Simulation summary

When gaseous Ge(allyl)Cl3⁻ (doublet, anion of: (allyl)trichlorogermane) is calculated with ωB97X-D3(BJ), the smallest Cl-Ge-allyl angle is 87 degrees and the largest Cl-Ge-allyl angle is 125 degrees.